Ba2SrPbO [P4/mmm, no. 123], under biaxial strain of +1.2% in the (001) plane
functional: DFT-PBE
minimum optical phonon frequency ω_min at the Γ point (imaginary modes negative): -59.43 1/cm

InScO3 [P63/mmc, no. 194]
functional: DFT-PBEsol
minimum optical phonon frequency ω_min at the Γ point (imaginary modes negative): 69.31 1/cm
average high-frequency dielectric constant: 4.680
mean long-wavelength refractive index: 2.163
n_e − n_o: -0.014

TaZrSi2 [R-3m], +2% biaxial strain in the (0001) plane
functional: MACE-MPA-0 (machine-learned potential)
minimum optical phonon frequency ω_min at the Γ point (imaginary modes negative): 133.3 1/cm

wurtzite AlN [P63mc], -1.6% uniaxial strain along [0001]
functional: DFT-PBE
minimum optical phonon frequency ω_min at the Γ point (imaginary modes negative): 239.4 1/cm

AlBNSb [P-6m2, no. 187]
functional: PBE+D3(BJ)
minimum optical phonon frequency ω_min at the Γ point (imaginary modes negative): -243.3 1/cm

Ga5BP6 [Cm]
functional: PET-MAD-S 1.6 (machine-learned potential)
minimum optical phonon frequency ω_min at the Γ point (imaginary modes negative): 91.32 1/cm

TaNbTe8 [P422, no. 89]
functional: DFT-PBEsol
minimum optical phonon frequency ω_min at the Γ point (imaginary modes negative): 56.07 1/cm

Ta3NbO8 [P2/m, no. 10]
functional: PET-OMat-S (machine-learned potential)
minimum optical phonon frequency ω_min at the Γ point (imaginary modes negative): 67.58 1/cm

Hg2SSe [P-4m2, no. 115]
functional: DFT (r2SCAN)
minimum optical phonon frequency ω_min at the Γ point (imaginary modes negative): 14.20 1/cm

HfZrS4, 2D sheet, +0.8% uniaxial strain along the shortest lattice vector
functional: DFT-PBEsol
minimum optical phonon frequency ω_min at the Γ point (imaginary modes negative): 57.06 1/cm

Ge2BiSb3Te8 [Cm]
functional: MACE-MPA-0 (machine-learned potential)
minimum optical phonon frequency ω_min at the Γ point (imaginary modes negative): -58.50 1/cm

AlB2-type hafnium diboride [P6/mmm, no. 191], P = 8 GPa
functional: DFT-PBEsol
minimum optical phonon frequency ω_min at the Γ point (imaginary modes negative): 469.3 1/cm

Cd8S2Se3Te3 [Pm, no. 6]
functional: Stillinger-Weber (force field)
minimum optical phonon frequency ω_min at the Γ point (imaginary modes negative): 44.19 1/cm

wurtzite zinc sulfide [P63mc, no. 186]
functional: Stillinger-Weber (force field)
minimum optical phonon frequency ω_min at the Γ point (imaginary modes negative): 84.85 1/cm

anatase titanium dioxide [I41/amd, no. 141], under biaxial strain of -1% in the (001) plane
functional: GFN1-xTB (tight binding)
minimum optical phonon frequency ω_min at the Γ point (imaginary modes negative): -109.0 1/cm

Cs2SnBr6 [Fm-3m]
functional: PET-MAD-S 1.6 (machine-learned potential)
minimum optical phonon frequency ω_min at the Γ point (imaginary modes negative): 30.48 1/cm